Computed values

4H-SiC in P6_3mc (4H polytype, hexagonal (h) Si site) was studied in HSE06, where its smallest eigenvalue of the on-site force-constant matrix of Si equals 26.4 eV/Å², its intermediate principal value of the onsite force-constant tensor Φii of the silicon atom equals 27.1 eV/Å² and its on-site IFC of Si (stiffest axis) equals 27.1 eV/Å².

thermally driven ALD of rhodium on Rh(111) with [Rh(η5-C5H5)(η2-C2H4)2] in the first half-cycle and CH3OH in the second (doses: 10 Pa for 2 s then 100 Pa for 10 s, with 5 s purges) was studied in a mean-field microkinetic model on rev-vdW-DF2 (worse than guessing on published processes) (remark: this model missed its lab check; the model has no sink for the precursor's carbon, so any that stays limits growth; no growth of Rh, with solid C favoured; that may be false, as this functional puts deposition too far uphill), where its net GPC (Rh, 100 °C) equals 0.00 atoms/nm², its net GPC (Rh, 200 °C) equals 0.00 atoms/nm², its net GPC (Rh, 300 °C) equals 0.00 atoms/nm² and its net GPC (Rh, 400 °C) equals 0.00 atoms/nm².

the gas-phase dissociative electron attachment e⁻ + CuCp(PH3) → Cu(PH3) + Cp⁻ was studied in B2GP-PLYP-D3(BJ)//ωB97X-D3(BJ) (remark: not checked against measurements), where its thermochemical threshold Eth(0 K) equals 1.98 eV.

The reaction O-H* + O-Mg(C5H5)* → (O)2Mg* + CpH (later ligand exchange; following O-H* + MgCp2 → O-Mg(C5H5)* + CpH; the grafted Mg is bonded to one O and one OH of the surface) on OH-covered a-InGaZnO4 with 6.9 OH nm⁻² (1.16 nm² cell) was studied in rev-vdW-DF2//r²SCAN+rVV10 (remark: not checked against measurements; may be largely strain; one patch of a glass that a learned potential made), where its net reaction energy to the desorbed, separated products equals 0.87 eV, its ΔE_rxn (adsorbed products, before desorption) equals 0.13 eV and its energy cost of desorbing the gaseous product from the surface equals 0.74 eV.

Within ωB97X-D3(BJ), gaseous MgCl(OH)⁻ (doublet, anion of: chloro(hydroxo)magnesium) is found to have an internuclear separation R(Mg–Cl) of 2.307 Å, an internuclear separation R(Mg–O) of 1.871 Å and a chlorine–magnesium–oxygen angle of 122 °.

the reaction Mo(N(CH3)2)4(g) + 4 (CH3)2NNH2(g) → Mo(s) + 4 CH3NCH2(g) + 8 HCN(g) + 14 H2(g) was studied in r²SCAN+rVV10//rev-vdW-DF2 (remark: this method missed its lab check, putting depositions too far uphill), where its reaction energy without zero-point or thermal corrections equals 17.40 eV, its free energy of reaction, ΔGr, at 200 °C and a partial pressure of 1 bar for each gas equals -0.36 eV, its free energy of reaction, ΔGr, at 300 °C and a partial pressure of 1 bar for each gas equals -3.29 eV and its free energy of reaction, ΔGr, at 400 °C and a partial pressure of 1 bar for each gas equals -6.25 eV.

The reaction O-H* + MoO2Cl2 → O-MoO2Cl* + HCl at a full inhibitor layer of 2,2,6,6-tetramethyl-3,5-heptanedione (enol) (bound by Hthd + OH* → C11H19O2* + H2O; 1.8 per nm²), less one molecule per cell, on amorphous Al2O3 film surface with an areal OH density of 7.2/nm² (1.11 nm² cell) was studied in rev-vdW-DF2//r²SCAN+rVV10 (remark: not checked against measurements; one patch of a glass that a learned potential made; the slab has a lower form), where its transition-state energy relative to the separated reactants equals -0.80 eV, its energy barrier with respect to the adsorbed state equals 0.66 eV, its ΔE, separated reactants → adsorbed products equals -1.16 eV and its overall reaction energy, separated reactants to separated products equals -0.79 eV.

gaseous WH3 (name: tungsten trihydride) was studied in PBE0-D3(BJ)//ωB97X-D3(BJ) (remark: not checked against measurements), where its vertical ionization potential equals 8.68 eV, its vertical electron affinity equals 0.50 eV, its adiabatic electron affinity Eea equals 0.89 eV and its anion vertical detachment energy equals 1.52 eV.

Within r²SCAN+rVV10, the reaction O-H* + WF6 → O-WF5* + HF at a full inhibitor layer of acetic acid (bound by AcOH + OH* → C2H3O2* + H2O; 3.4 per nm²) on amorphous SiO2 film surface with an areal OH density of 4.1/nm² (1.45 nm² cell) (remark: one patch of a glass that a learned potential made; the slab has a lower form) is found to have a net Bader charge of the reacting O atom at the TS of -1.42 e, a net Bader charge of the reacting H atom at the TS of 0.70 e, a net Bader charge of the reacting W atom at the TS of 3.45 e and a net Bader charge of the reacting F atom at the TS of -0.70 e.

the gas-phase dissociative ionization e⁻ + SiH3Me → SiH3 + CH3⁺ + 2 e⁻ was studied in CCSD(T)//ωB97X-D3(BJ) (remark: not checked against measurements), where its thermochemical threshold Eth(0 K) equals 13.54 eV.

Within rev-vdW-DF2//r²SCAN+rVV10, the etch step (*Si)2GeCl2 → the surface without it + GeCl2(g) (GeCl2 leaving; once the site has reacted with 1 Cl2; Ge in place of the reacting Si atom) on dimer-reconstructed Si(100)-(2×1) surface with each dimer atom capped by one Cl (1.18 nm² cell) (remark: r2SCAN+rVV10 missed its lab check on desorption; includes the strain of a crowded layer) is found to have an energy change of reaction through to fully separated products of 0.36 eV and a desorption energy of the gaseous reaction product of 0.29 eV.

Within scalar-relativistic ωB97M-V, a pair of neutral Mo and Xe atoms in vacuum (lowest electronic state found, relative to the separate atoms) (remark: not checked against measurements) is found to have an interatomic potential at 1.4 Å of 60.31 eV, an interatomic potential at 1.5 Å of 40.95 eV, an interatomic potential at 1.6 Å of 27.95 eV, an interatomic potential at 1.8 Å of 13.12 eV, an interatomic potential at 2 Å of 6.206 eV and an interatomic potential at 2.2 Å of 3.056 eV.